Within ωB97X-D3(BJ), the prereaction complex for gas-phase formation of In(CH3)Cl2 and CH4 from In(CH3)2Cl and HCl by protonolysis (total electron spin 0) is found to have an In-C bond length (bond that breaks during the reaction) of 2.12 Å, an indium-carbon bond order from Mayer analysis for the bond that the reaction breaks of 1.08, a H-Cl bond length (bond that breaks during the reaction) of 1.31 Å, a hydrogen-chlorine bond order from Mayer analysis for the bond that the reaction breaks of 0.87, a d(In–Cl) for the bond formed by the reaction of 2.89 Å and an indium-chlorine bond order from Mayer analysis for the bond that the reaction forms of 0.26.